am-InGaZnO₄, O atom (bonded to 3 Ga; 3.04 Å from the defect) at interstitial H (charge -1; as a hydroxyl; nearest metals Ga at 2.5 Å, Ga at 2.5 Å, Ga at 2.8 Å, Ga at 2.9 Å and In at 3.0 Å)
functional: HSE06 on r2SCAN geometries
remark: such values missed their lab check; a learned potential made the glass; metals trap two of the electrons, and in HSE06 such forms are almost never as stable as charge +1; includes a lasting rearrangement of the glass
quadrupole coupling C_Q of ¹⁷O: 4.04 MHz